DFT results

crystal	system	functional	shortest Rh-Rh distance within the cluster [Å]	shortest distance to a surface Ir atom [Å]	net Bader charge on the cluster [e]	net Hirshfeld spin moment on the cluster [μB]	adhesion energy against the free cluster frozen in this shape (positive if bound) [eV]
adsorbed Rh cluster of size n = 3 on Ir(111)	lowest in energy among the flat-lying isomers	r²SCAN+rVV10	2.59	2.57	0.24	3.3	9.71